Within r2SCAN+U+rVV10, CoMoI₆ [No. 1] is found to have a volumetric mass density of 5.56 g cm⁻³, a formation energy ΔE_cp relative to the most competing phases of 65 meV atom⁻¹ and a D(E_F) of 0.73 per eV per atom.
Within DFT-r2SCAN, Sr₂CoRuO₆ [No. 2] is found to have a volumetric mass density of 6.00 g cm⁻³, a formation energy ΔE_cp relative to the most competing phases of 6 meV atom⁻¹ and an E_coh of 5.25 eV/atom.
Na6Pt3H10 [I4/mmm] was studied in DFT-r2SCAN, where its volumetric mass density equals 4.52 g cm⁻³, its formation energy ΔE_cp relative to the most competing phases equals 30 meV atom⁻¹ and its E_coh equals 2.87 eV/atom.
GdPd5PtBi [P4/mmm] was studied in DFT-r2SCAN, where its volumetric mass density equals 13.08 g cm⁻³, its formation energy ΔE_cp relative to the most competing phases equals 60 meV atom⁻¹, its E_coh equals 4.58 eV/atom and its D(E_F) equals 0.25 per eV per atom.
CaMnO₃ [No. 148] was studied in r2SCAN+U, where its volumetric mass density equals 4.12 g cm⁻³ and its formation energy ΔE_cp relative to the most competing phases equals 52 meV atom⁻¹.
Within r2SCAN+U, NiSeO₄ [No. 63] is found to have a volumetric mass density of 4.77 g cm⁻³ and a formation energy ΔE_cp relative to the most competing phases of -93 meV atom⁻¹. Experiment gives it a density of 4.808 g/cm³ (NiSO4 type, 298 K, X-ray density, X-ray powder diffraction).
KGa₃ [No. 119] was studied in DFT-PBE, where its volumetric mass density equals 4.10 g cm⁻³, its formation energy ΔE_cp relative to the most competing phases equals -10 meV atom⁻¹ and its E_coh equals 2.36 eV/atom.
Li₂CoGe₃ [No. 194] was studied in DFT-r2SCAN, where its volumetric mass density equals 5.36 g cm⁻³, its formation energy ΔE_cp relative to the most competing phases equals 69 meV atom⁻¹, its E_coh equals 3.42 eV/atom and its D(E_F) equals 0.30 per eV per atom.
NaLa₃Fe₂O₉ [No. 158] was studied in r2SCAN+U, where its volumetric mass density equals 6.28 g cm⁻³ and its formation energy ΔE_cp relative to the most competing phases equals 50 meV atom⁻¹.
Within r2SCAN+U+rVV10, KMnO₂ [No. 8] is found to have a volumetric mass density of 4.07 g cm⁻³ and a formation energy ΔE_cp relative to the most competing phases of 34 meV atom⁻¹.
Within r2SCAN+rVV10, alpha-V₂O₅ [No. 59] is found to have a volumetric mass density of 3.50 g cm⁻³ and an E_coh of 5.94 eV/atom. Measurements on it find a density of 3.4 g/cm³ (α) and a cohesive energy of 5.6292 eV per atom (0 K).
Within DFT-r2SCAN, LiMn₄N₄ [No. 87] is found to have a volumetric mass density of 5.00 g cm⁻³, a formation energy ΔE_cp relative to the most competing phases of 90 meV atom⁻¹, an E_coh of 4.25 eV/atom and a D(E_F) of 0.34 per eV per atom.
Within DFT-PBE, HfTa₂V₆ [No. 164] is found to have a volumetric mass density of 10.07 g cm⁻³, a formation energy ΔE_cp relative to the most competing phases of 21 meV atom⁻¹, an E_coh of 6.16 eV/atom and a D(E_F) of 2.14 per eV per atom.
Within DFT-r2SCAN, thiospinel FeSc₂S₄ is found to have a volumetric mass density of 3.15 g cm⁻³, a formation energy ΔE_cp relative to the most competing phases of 31 meV atom⁻¹ and an E_coh of 5.20 eV/atom.
Within DFT-r2SCAN, MnIrBe2 [Fm-3m] is found to have a volumetric mass density of 10.30 g cm⁻³, a formation energy ΔE_cp relative to the most competing phases of -22 meV atom⁻¹, an E_coh of 5.02 eV/atom and a D(E_F) of 0.21 per eV per atom.
Within r2SCAN+rVV10, HgBr2 [Pnma] is found to have a volumetric mass density of 6.38 g cm⁻³, a formation energy ΔE_cp relative to the most competing phases of 8 meV atom⁻¹ and an E_coh of 1.77 eV/atom. Experimentally, HgBr2 (Cmc21) has a cohesive energy of 109.1 kcal/mol (298 K). Experimentally, HgBr2 (orthorhombic, Cmc21) has a density of 6.053 g/cm³.
EuAsO4 [I41/amd] was studied in DFT-r2SCAN, where its volumetric mass density equals 5.85 g cm⁻³, its formation energy ΔE_cp relative to the most competing phases equals 9 meV atom⁻¹ and its E_coh equals 5.03 eV/atom.
Within DFT-r2SCAN, Ni₅Sb [No. 189] is found to have a volumetric mass density of 9.71 g cm⁻³, an E_coh of 4.33 eV/atom and a D(E_F) of 0.862 per eV per atom.
ScCoSi [No. 62] was studied in DFT-PBE, where its volumetric mass density equals 4.99 g cm⁻³, its formation energy ΔE_cp relative to the most competing phases equals -66 meV atom⁻¹, its E_coh equals 5.41 eV/atom and its D(E_F) equals 0.50 per eV per atom.
Within r2SCAN+rVV10, K₂CoO₃ [No. 12] is found to have a volumetric mass density of 3.10 g cm⁻³, a formation energy ΔE_cp relative to the most competing phases of 50 meV atom⁻¹ and an E_coh of 4.04 eV/atom.
Cs₅Nb₂S₄Cl₉ [No. 71] was studied in r2SCAN+rVV10, where its volumetric mass density equals 3.58 g cm⁻³, its formation energy ΔE_cp relative to the most competing phases equals -5 meV atom⁻¹ and its E_coh equals 3.92 eV/atom.
BaAuTeF [No. 64] was studied in r2SCAN+rVV10, where its volumetric mass density equals 8.34 g cm⁻³, its formation energy ΔE_cp relative to the most competing phases equals 45 meV atom⁻¹ and its E_coh equals 4.46 eV/atom.
ZnWO4 [P63mc] was studied in DFT-PBE, where its volumetric mass density equals 3.28 g cm⁻³, its formation energy ΔE_cp relative to the most competing phases equals -43 meV atom⁻¹ and its E_coh equals 5.63 eV/atom. As measured, ZnWO4 (sanmartinite (wolframite type), P2/c) has a density of 7.872 g/cm³ (298 K, X-ray density, X-ray diffraction).
Within r2SCAN+U, RbFe(O₂)(S₂O₆) [No. 10] is found to have a volumetric mass density of 3.10 g cm⁻³ and a formation energy ΔE_cp relative to the most competing phases of 440 meV atom⁻¹.
Within r2SCAN+rVV10, half-Heusler UPtSn is found to have a volumetric mass density of 12.54 g cm⁻³, a formation energy ΔE_cp relative to the most competing phases of 12 meV atom⁻¹ and an E_coh of 5.92 eV/atom.
EuCuAs [No. 194] was studied in DFT-r2SCAN, where its volumetric mass density equals 7.65 g cm⁻³, its formation energy ΔE_cp relative to the most competing phases equals -73 meV atom⁻¹, its E_coh equals 3.96 eV/atom and its D(E_F) equals 0.32 per eV per atom.
WMoOBr₃Cl₄ [No. 1] was studied in r2SCAN+rVV10, where its volumetric mass density equals 3.88 g cm⁻³ and its E_coh equals 3.81 eV/atom.
FeSbSe [No. 14] was studied in DFT-r2SCAN, where its volumetric mass density equals 7.90 g cm⁻³, its formation energy ΔE_cp relative to the most competing phases equals 137 meV atom⁻¹ and its E_coh equals 3.38 eV/atom. Experimentally, it has a density of 7.65 g/cm³ (arsenopyrite type, 298 K, X-ray density).
CsTaF₆ [No. 132] was studied in DFT-r2SCAN, where its volumetric mass density equals 4.26 g cm⁻³, its formation energy ΔE_cp relative to the most competing phases equals 17 meV atom⁻¹ and its E_coh equals 5.26 eV/atom.
Within DFT-r2SCAN, K₂Fe₄O₇ [No. 162] is found to have a volumetric mass density of 4.32 g cm⁻³, a formation energy ΔE_cp relative to the most competing phases of 4 meV atom⁻¹ and an E_coh of 4.85 eV/atom.
BaHfTe₃ [No. 194] was studied in r2SCAN+rVV10, where its volumetric mass density equals 6.79 g cm⁻³, its E_coh equals 4.64 eV/atom and its D(E_F) equals 0.217 per eV per atom.
Tl₆ThI₁₀ [No. 2] was studied in r2SCAN+rVV10, where its volumetric mass density equals 6.41 g cm⁻³ and its E_coh equals 2.96 eV/atom.